| Formula | System | Theory | Remark | Result |
|---|---|---|---|---|
| Ag dopant at the fcc-Cu Σ19[1-10](331) STGB | Cu substitutional site, 3.3 Å off the boundary plane, 1 solute/1.11 nm² | DFT-r2SCAN | this method missed its lab check | dopant or impurity segregation energy, bulk Cu substitutional site as zero (negative if trapped) -0.09 eV |
| nickel at the coincidence-lattice interface of copper (111) with the (0001) face of β-phase Si3N4 | one solute per 0.50 nm² of interface, lattice-matched at 9:1 surface cells with a 0° twist, mismatch strain of -0.3% and -0.3% taken up by Si3N4 | DFT-r2SCAN | not checked against measurements; an idealized interface, with no sites tried inside the Si3N4 | minimum segregation energy over all sites, relative to a substitutional site in bulk Cu (negative if bound) -0.31 eV |
| Zn at the Cu(111)/TaN(0001) coincidence interface with Ta-terminated WC-type TaN | one solute per 0.66 nm² of interface, lattice-matched at 4:3 surface cells with a 30° twist, mismatch strain of -0.6% and -0.6% taken up by TaN | DFT-r2SCAN | not checked against measurements; an idealized interface, with no sites tried inside the TaN | minimum segregation energy over all sites, relative to a substitutional site in bulk Cu (negative if bound) -0.06 eV |